Simulation summary

Task: estimate the r2SCAN+U+rVV10 with independent particles and HSE06's gap, where absorption reaches 1 per μm result for PbMn2Cl6 (P-31m) (gap: HSE06, wavelength: 589, thickness: 500).
Answer: photon energy at which the absorption coefficient reaches 1 μm⁻¹ 4.70 eV

Task: estimate the r2SCAN+U with independent particles and r2SCAN+U's gap, where absorption reaches 1 per μm result for Fe<sub>9</sub>O<sub>10</sub> (P-1, triclinic) (gap: own, wavelength: 633, thickness: 200) (remark: by direct transitions alone, 0.13 eV above the indirect gap).
Answer: photon energy at which the absorption coefficient reaches 1 μm⁻¹ 1.30 eV

Q: What does r2SCAN with independent particles and HSE06's gap, where absorption reaches 1 per μm give for Mg2ZnTe3 (Cc)?
A: The photon energy at which the absorption coefficient reaches 1 μm⁻¹ is 2.89 eV.

Q: What does an independent-particle absorption spectrum (r2SCAN+rVV10, shifted to G0W0's gap) give for As<sub>2</sub>Te<sub>2</sub>S (R-3m, rhombohedral) (remark: by direct transitions alone, 0.18 eV above the indirect gap)?
A: The photon energy at which the absorption coefficient reaches 1 μm⁻¹ is 1.11 eV.

Q: What does r2SCAN with independent particles and HSE06's gap, where absorption reaches 1 per μm give for calcite LuBO<sub>3</sub> (gap: HSE06, wavelength: 470, thickness: 500) (remark: by direct transitions alone, 0.43 eV above the indirect gap)?
A: The photon energy at which the absorption coefficient reaches 1 μm⁻¹ is 7.43 eV.

Q: What does r2SCAN+rVV10 with independent particles and HSE06's gap, where absorption reaches 1 per μm give for ordered Cd<sub>0.5</sub>Zn<sub>0.5</sub>GeP<sub>2</sub> (I-4, tetragonal) (gap: HSE06, wavelength: 589, thickness: 500) (remark: by direct transitions alone, 0.18 eV above the indirect gap)?
A: The photon energy at which the absorption coefficient reaches 1 μm⁻¹ is 2.05 eV.

Q: What does r2SCAN with independent particles and HSE06's gap, where absorption reaches 1 per μm give for Al<sub>2</sub>SiTe (I-42d, tetragonal) (gap: HSE06, wavelength: 589, thickness: 500) (remark: 0.93 eV above the gap)?
A: The photon energy at which the absorption coefficient reaches 1 μm⁻¹ is 2.52 eV.

Q: What does r2SCAN with independent particles and HSE06's gap, where absorption reaches 1 per μm give for Na<sub>2</sub>TeO<sub>3</sub> (P2<sub>1</sub>/c, monoclinic) (gap: HSE06, wavelength: 589, thickness: 500) (remark: by direct transitions alone, 0.07 eV above the indirect gap)?
A: The photon energy at which the absorption coefficient reaches 1 μm⁻¹ is 4.49 eV.

Q: What does r2SCAN with independent particles and HSE06's gap, where absorption reaches 1 per μm give for Ba<sub>3</sub>SeO<sub>6</sub> (R-3, rhombohedral) (gap: HSE06, wavelength: 198, thickness: 500) (remark: 0.54 eV above the gap)?
A: The photon energy at which the absorption coefficient reaches 1 μm⁻¹ is 5.21 eV.

Q: What does r2SCAN with independent particles and HSE06's gap, where absorption reaches 1 per μm give for Hf7ZrO16 (P1) (gap: HSE06, wavelength: 532, thickness: 500) (remark: by direct transitions alone, 0.30 eV above the indirect gap)?
A: The photon energy at which the absorption coefficient reaches 1 μm⁻¹ is 6.21 eV.

Q: What does r2SCAN with independent particles and HSE06's gap, where absorption reaches 1 per μm give for Ca<sub>3</sub>AgHf<sub>3</sub>F<sub>20</sub> (P6<sub>3</sub>/m, hexagonal) (gap: HSE06, wavelength: 589, thickness: 500)?
A: The photon energy at which the absorption coefficient reaches 1 μm⁻¹ is 2.86 eV.

Task: estimate the r2SCAN with independent particles and HSE06's gap, where absorption reaches 1 per μm result for wolframite InTaO<sub>4</sub> (P2/c, monoclinic) (remark: by direct transitions alone, 0.21 eV above the indirect gap).
Answer: photon energy at which the absorption coefficient reaches 1 μm⁻¹ 5.53 eV

Task: estimate the r2SCAN with independent particles and HSE06's gap, where absorption reaches 1 per μm result for MnZrO<sub>3</sub> (R3c, rhombohedral).
Answer: photon energy at which the absorption coefficient reaches 1 μm⁻¹ 4.56 eV

Task: estimate the r2SCAN with independent particles and HSE06's gap, where absorption reaches 1 per μm result for Cu2ZnGeSe2S2 (Pmn21) (gap: HSE06, wavelength: 589, thickness: 500).
Answer: photon energy at which the absorption coefficient reaches 1 μm⁻¹ 1.68 eV

Task: estimate the r2SCAN with independent particles and HSE06's gap, where absorption reaches 1 per μm result for ZrSnO<sub>4</sub> (Cmmm, orthorhombic) (remark: 0.71 eV above the gap).
Answer: photon energy at which the absorption coefficient reaches 1 μm⁻¹ 4.61 eV

Task: estimate the r2SCAN+rVV10 with independent particles and HSE06's gap, where absorption reaches 1 per μm result for chalcostibite CuSbS2 (Pnma) (gap: HSE06, wavelength: 589, thickness: 500) (remark: by direct transitions alone, 0.11 eV above the indirect gap).
Answer: photon energy at which the absorption coefficient reaches 1 μm⁻¹ 1.73 eV

Q: What does r2SCAN+rVV10 with independent particles and HSE06's gap, where absorption reaches 1 per μm give for Li<sub>2</sub>BaTe<sub>2</sub> (I4/mmm, tetragonal) (remark: 0.36 eV above the gap)?
A: The photon energy at which the absorption coefficient reaches 1 μm⁻¹ is 2.40 eV.

Task: estimate the an independent-particle absorption spectrum (r2SCAN+rVV10, shifted to G0W0's gap) result for ZnBe<sub>2</sub>Se<sub>3</sub> (Cc, monoclinic) (remark: by direct transitions alone, 0.62 eV above the indirect gap).
Answer: photon energy at which the absorption coefficient reaches 1 μm⁻¹ 4.76 eV

Task: estimate the r2SCAN+U with independent particles and r2SCAN+U's gap, where absorption reaches 1 per μm result for ferrous pseudobrookite (FeTi<sub>2</sub>O<sub>5</sub>) (remark: by direct transitions alone, 0.10 eV above the indirect gap).
Answer: photon energy at which the absorption coefficient reaches 1 μm⁻¹ 1.56 eV

Task: estimate the r2SCAN with independent particles and HSE06's gap, where absorption reaches 1 per μm result for ilmenite-type ZnTiO3 (R-3) (gap: HSE06, wavelength: 589, thickness: 500) (remark: by direct transitions alone, 0.12 eV above the indirect gap).
Answer: photon energy at which the absorption coefficient reaches 1 μm⁻¹ 4.98 eV

Task: estimate the r2SCAN with independent particles and HSE06's gap, where absorption reaches 1 per μm result for orthorhombic CaGe<sub>2</sub>O<sub>5</sub>.
Answer: photon energy at which the absorption coefficient reaches 1 μm⁻¹ 5.11 eV

Q: What does r2SCAN+rVV10 with independent particles and G0W0's gap, where absorption reaches 1 per μm give for CoSeCl (C2/m, monoclinic) (gap: G0W0, wavelength: 193, thickness: 500)?
A: The photon energy at which the absorption coefficient reaches 1 μm⁻¹ is 1.52 eV.

Q: What does r2SCAN with independent particles and HSE06's gap, where absorption reaches 1 per μm give for Zn<sub>2</sub>PN<sub>3</sub> (Cmc2<sub>1</sub>, orthorhombic) (gap: HSE06, wavelength: 589, thickness: 500) (remark: by direct transitions alone, 0.88 eV above the indirect gap)?
A: The photon energy at which the absorption coefficient reaches 1 μm⁻¹ is 5.05 eV.

Task: estimate the r2SCAN+U with independent particles and r2SCAN+U's gap, where absorption reaches 1 per μm result for Sr2Cu3O5 (Cmmm) (remark: by direct transitions alone, 0.40 eV above the indirect gap).
Answer: photon energy at which the absorption coefficient reaches 1 μm⁻¹ 1.59 eV

Q: What does r2SCAN with independent particles and HSE06's gap, where absorption reaches 1 per μm give for rock-salt MgS (Fm-3m) (remark: by direct transitions alone, 1.08 eV above the indirect gap)?
A: The photon energy at which the absorption coefficient reaches 1 μm⁻¹ is 4.89 eV.

Task: estimate the r2SCAN with independent particles and HSE06's gap, where absorption reaches 1 per μm result for InAl<sub>2</sub>N<sub>3</sub> (Cmc2<sub>1</sub>, orthorhombic).
Answer: photon energy at which the absorption coefficient reaches 1 μm⁻¹ 3.76 eV

Q: What does r2SCAN with independent particles and HSE06's gap, where absorption reaches 1 per μm give for AlTa<sub>2</sub>O<sub>6</sub> (Cmmm, orthorhombic) (gap: HSE06, wavelength: 589, thickness: 500) (remark: by direct transitions alone, 0.11 eV above the indirect gap)?
A: The photon energy at which the absorption coefficient reaches 1 μm⁻¹ is 1.44 eV.

Task: estimate the r2SCAN+U with independent particles and r2SCAN+U's gap, where absorption reaches 1 per μm result for V2O3 (Ibca).
Answer: photon energy at which the absorption coefficient reaches 1 μm⁻¹ 1.21 eV

Task: estimate the r2SCAN with independent particles and HSE06's gap, where absorption reaches 1 per μm result for NaInW<sub>2</sub>O<sub>8</sub> (P2/c, monoclinic) (gap: HSE06, wavelength: 589, thickness: 500) (remark: by direct transitions alone, 0.05 eV above the indirect gap).
Answer: photon energy at which the absorption coefficient reaches 1 μm⁻¹ 4.88 eV

Q: What does r2SCAN with independent particles and HSE06's gap, where absorption reaches 1 per μm give for CaSn<sub>2</sub>O<sub>3</sub> (Pnma, orthorhombic) (remark: 0.33 eV above the gap)?
A: The photon energy at which the absorption coefficient reaches 1 μm⁻¹ is 2.75 eV.

Q: What does r2SCAN with independent particles and HSE06's gap, where absorption reaches 1 per μm give for ordered CdTe<sub>0.2</sub>S<sub>0.8</sub> (I-4m2, tetragonal) (remark: by direct transitions alone, 0.12 eV above the indirect gap)?
A: The photon energy at which the absorption coefficient reaches 1 μm⁻¹ is 1.56 eV.

Q: What does r2SCAN with independent particles and HSE06's gap, where absorption reaches 1 per μm give for CdBe<sub>4</sub>Te<sub>5</sub> (I-4m2, tetragonal) (remark: 0.90 eV above the gap)?
A: The photon energy at which the absorption coefficient reaches 1 μm⁻¹ is 3.23 eV.